First-principles data

## tetragonal Nb-Ir-Al compound NbIr₂Al₅ [#139]
DFT-r2SCAN results
K_0: 169 GPa